First-principles data

optB88-vdW predicts that ordered Ta0.5Nb0.5C (101) in I41/amd (4.0-Å-thick slab) (remark: doubtful: it includes the strain energy of another functional's geometry) has a surface energy of 2.55 J/m².
DFT (LDA) gives ordered BaS0.25Se0.75 (11-20) in R-3m (9.2-Å-thick slab) (remark: doubtful: it includes the strain energy of another functional's geometry) a surface energy of 0.76 J/m².
PET-OMat-S (machine-learned potential) gives LaYAsSb (11-20) in R3m (10.8-Å-thick slab) a surface energy of 1.02 J/m².
DFT-HSE06 gives Co4Al5Si (010) in C2/m (7.9-Å-thick slab) (remark: doubtful: it includes the strain energy of another functional's geometry) a surface energy of 1.99 J/m².
DFT-HSE06 gives the (001) surface of CdSe (cadmium(II) selenide) in P42/mnm (8.6-Å-thick slab) a surface energy of 0.33 J/m².
r²SCAN+SOC predicts that the (11-20) surface of Sc2SbTe in R-3m (6.2 Å film) (remark: doubtful: it includes the strain energy of another functional's geometry) has a surface energy of 0.95 J/m².
PET-MAD-S 1.6 (machine-learned potential) gives Ta2Al (101) in I4/mcm (9.9-Å-thick slab) a surface energy of 2.66 J/m².
DFT-HSE06 gives the (100) surface of Ir2Pt in I4/mmm (9.6 Å film) (remark: doubtful: it includes the strain energy of another functional's geometry) a surface energy of 2.88 J/m².
DFT-PBEsol predicts that Ag2S3 (100) in Fdd2 (12.0-Å-thick slab) has a surface energy of 0.46 J/m².
MACE-MPA-0 (machine-learned potential) gives V3Mo4 (100) in I4/mmm (6.1-Å-thick slab) a surface energy of 3.28 J/m².
SevenNet-l3i5 (machine-learned potential) gives Cd3S2Te (010) in Imm2 (19.3-Å-thick slab) a surface energy of 0.33 J/m².
r²SCAN+D3(BJ) predicts that the (010) surface of RbCO2 in Pbam (16.9 Å film) has a surface energy of 1.60 J/m².